Simulation summary

| crystal | case | method | ΔET–Q (E_triplet − E_quintet) [kJ mol⁻¹] |
|---|---|---|---|
| gaseous Fe(iPr-fmd)2 | iPr-fmd: N,N'-diisopropylformamidinato | ωB97M(2)//PBE0-D3(BJ) | 5.9 |
| gaseous Fe(iPr-amd)2 | iPr-amd: N,N'-diisopropylacetamidinato | r2SCAN-D4//PBE0-D3(BJ) | 41.4 |